Calculated properties

Crystal & Space group & Case & Theory & Remark & Result \\
\hline
amorphous HfO2 with 6.7 OH per nm² & - & reaction O-[C4H12NSi]* + Hf(MeCp)2Me(OMe) → O-Hf(MeCp)2(OMe)* + [C4H12NSi]Me (Hf(MeCp)2Me(OMe) = methoxo(methyl)bis(methylcyclopentadienyl)hafnium) at a full inhibitor layer of bis(dimethylamino)dimethylsilane (bound by SiMe2(NMe2)2 + H* → SiC4H12N* + C2H7N; 1.7 per nm²), less one molecule per cell,, 1.19 nm² cell, gas at 10 Pa & transition-state theory on HSE06-D3(BJ)//r2SCAN+rVV10 & not checked against measurements; an unconfirmed saddle; one patch of a glass that a learned potential made; other bonds change too; with estimated vibrations & common logarithm of the net per-site reaction rate in s⁻¹ at 150 °C, competition from other reactions ignored -28.7; common logarithm of the net per-site reaction rate in s⁻¹ at 250 °C, competition from other reactions ignored -21.5; common logarithm of the net per-site reaction rate in s⁻¹ at 350 °C, competition from other reactions ignored -18.5 \\
CdS (cadmium sulphide) & P6$_3$mc & Na replacing Cd at the I$_2$ fault, (0001) plane,, net charge -1 e & PBEsol on r2SCAN geometries & not checked against measurements & dopant segregation energy at the site closest to the fault plane, taken from the side of the polar fault with the lower dopant energy, negative values meaning segregation is favored 0.043 eV; dopant segregation energy at the most favorable site near the fault, taken from the side of the polar fault with the lower dopant energy, negative values meaning segregation is favored 0.011 eV \\
(101) surface of α-cristobalite SiO$_2$ with 4.9 Q³ silanols per nm² & - & reaction O-SiHCl2* + H → O-SiHCl* + HCl (ligand's removal by a hydrogen atom; following O-H* + SiHCl3 → O-SiHCl2* + HCl; the grafted Si is bonded to one O of the surface), cell area 1.63 nm² & RPBE//r2SCAN+rVV10 & not checked against measurements & E$_a$ (from the adsorbed state) 0.49 eV; relative energy of the TS (separated reactants = 0) 0.57 eV; back-reaction barrier from the surface-bound products 0.57 eV; overall E$_a$ (max. rise from any state to a later state, incl. desorption) 0.57 eV \\
amorphous InGaZnO4 & - & O atom (bonded to 1 In and 2 Ga; 3.13 Å from the defect) at interstitial H (charge +1; as a hydroxyl; nearest metals Ga at 2.4 Å, Zn at 2.5 Å, In at 2.7 Å, Ga at 2.8 Å and In at 3.1 Å) & LAK on r2SCAN geometries & such values missed their lab check; a learned potential made the glass & ¹⁷O quadrupole coupling constant (C_Q) 3.72 MHz \\
clean ($\bar{1}$11) surface of monoclinic ZrO$_2$ & - & ordered monolayer of the thiol C8H18S (R-SH → RS* + H*, R = octyl, H* on a surface anion), 2.25 molecules/nm², 1 per cell & rev-vdW-DF2 & this kind of calculation missed its lab check; such tilts were far too large & cant angle of the chains from the surface normal 70 deg \\
hcp Ru (11$\bar{2}$4)[1$\bar{1}$00] symmetrical tilt grain boundary containing H & - & interstitial, 1.55 solute atoms/nm² & r2SCAN meta-GGA & - & closest H-Ru approach 1.89 Å; QTAIM (Bader) atomic charge of the H solute -0.20 e; segregation-induced normal expansion of the grain boundary, relative to the undecorated boundary 0.03 Å \\
adsorbed HF on Si(111):H with every surface Si site bearing one H & - & molecularly adsorbed at 0.87 per nm² & r2SCAN+rVV10 & - & surface preparation energy (distortion to the adsorption geometry) 0.01 eV; adsorbate strain energy (distortion/interaction analysis) 0.01 eV; E$_{int}$ between the deformed adsorbate and surface -0.16 eV; nonlocal correlation contribution to the adsorption energy (dispersion) -0.05 eV; ΔE$_{ZPE}$ on adsorption 0.04 eV; harmonic wavenumber of the highest-frequency adsorbate mode 3822 cm^-1 \\
the reaction Si2H6* → 2 SiH3* on Mo(110) precovered with 8.0 O per nm² & - & 1.12 nm² cell & harmonic transition-state theory on rev-vdW-DF2 & this method missed its lab check on clean surfaces' barriers; the layer rearranges into a higher form than its reference, and a lower one may exist; an adsorbate has partly split; an adsorbed state may be short-lived; it may split as it lands & lg(k$_{fwd}$/s⁻¹) at 200 °C 7.0; lg(k$_{fwd}$/s⁻¹) at 300 °C 8.1; lg(k$_{fwd}$/s⁻¹) at 400 °C 8.8 \\
clean (111) facet of Cu & - & inhibitor layer of aniline (bound by aniline → C6H6N* + ½ H2), surface cell area 1.48 nm² & optB88-vdW//r2SCAN+rVV10 & r2SCAN+rVV10 missed its lab check on layers' densities and losses & differential adsorption reaction energy per molecule, 4 → 4.7 molecules/nm² (negative = exothermic) 0.04 eV \\
HfF$_4$(100) slab & - & reaction Hf* + 4 F* + 3 Zn(C2H5)2(g) → Hf vacancy + HfF(C2H5)3(g) + 3 ZnF(C2H5)(g) at a top Hf atom (originally bonded to 6 F), 1.52 nm² supercell & RPBE//r2SCAN+rVV10 & r2SCAN+rVV10 missed its lab check on which materials etch & energy change of the overall reaction per etched atom 4.43 eV \\
amorphous Si$_3$N$_4$ with 4.3 NH$_2$ and 4.3 NH per 100 Å² of surface & - & reaction N-H* + SiMe3(NHSiMe3) → N-SiMe3* + SiMe3(NH2) (SiMe3(NHSiMe3) = hexamethyldisilazane), surface cell area 1.16 nm² & r2SCAN+rVV10 & one patch of a glass that a learned potential made; the slab has a lower form & Bader atomic charge of the H atom taking part in the reaction, at the transition state 0.50 e; Bader atomic charge of the Si atom taking part in the reaction, at the transition state 2.98 e \\